DFT results

Compound  Symmetry  System  Functional  Result
Bi3TaO7  C2221  -  HSE06  HSE06 Fermi surface complexity factor for electrons 2.2; smallest principal electron effective mass (HSE06) 1.45 mₑ; effective mass m* of electrons along the axis of largest mass from the HSE06 hybrid functional 2.09 mₑ; smallest HSE06 direct gap between the first and second conduction bands near the band edge 0.11 eV; assured electron complexity factor (HSE06) 0.9; assured conduction-band density of states effective mass at the HSE06 level 1.06 mₑ
GdMgNi3B  P6/mmm  -  r2SCAN+rVV10  bulk elastic modulus 122 GPa
La3ScO6  #14  -  HSE06  calculated VBM–CBM gap 5.84 eV
MgB2C2  #58  -  r2SCAN+rVV10  mass density 2.55 g/cc; ΔE vs. competing phases -108 meV per atom; cohesive energy (E_coh) 6.19 eV/atom
CdV2O6  Pnma  -  r2SCAN, harmonic  lowest optical phonon frequency ω_opt(Γ) in r2SCAN (< 0 if imaginary) 55 cm-1; max. phonon frequency at q = 0 (r2SCAN, without NAC) 1026 cm-1; lowest cell-doubling phonon frequency (r2SCAN, negative if imaginary) 34 cm-1; frequency of the most unstable phonon mode from r2SCAN (negative, or 0 if all modes are stable) 0 cm-1; max. phonon freq. (r2SCAN) 1026 cm-1; first moment of the normalized r2SCAN phonon density of states 386 cm-1
Zn2Sn2As3N  C2  interstitial Cl  r2SCAN  excess volume of the cell with one added Cl atom over the pristine cell 28.6 Å3; change in total cell magnetisation on addition of one chlorine atom 0.00 μB
HfTa2B4  #71  (107) face  r2SCAN  work function 4.57 eV
Zn4B6O12Se  I-43m  -  r2SCAN+rVV10  ΔH_f -2.28 eV/atom
ZnInGeAs3  #8  -  RPBE  difference in energy of adsorption (H minus N) at the GGA-RPBE level -1.49 eV
Mg6Pt5Zn  #10  -  r2SCAN  V/N 15.7 Å3/atom
MgSbO2Cl  #11  -  r2SCAN+rVV10  V/N 16.0 Å3/atom
Hf3Pd2In3  P-62m  (10-10) surface  RPA, on RPBE's structures  RPA adsorption energy of CO -1.80 eV
LaLuO3  Pnma  -  a search for hops corrected in HSE06 (with a learned potential, which alone relaxed some or all structures)  HSE06-calculated migration energy E_m for 3D diffusion of H_i 0.73 eV
V2Mo2O11  Pnma  -  r2SCAN+U  ΔH_f -2.07 eV/atom
Hf2WSi2  #127  (001) face, slab: large  RPBE  adsorption energy of atomic hydrogen at the GGA-RPBE level -1.02 eV
wurtsalt ZnZrN2  -  -  HSE06  calculated minimum direct band gap 3.93 eV